DFT results

- Ga7P3As2Sb2 (Cm), Ge substituting for Ga (site 3 of 7), 7.14% Ge: TASK computed max. energy gap near E$_F$ 0.813 eV, computed energy gap between occupied and unoccupied states 0.000 eV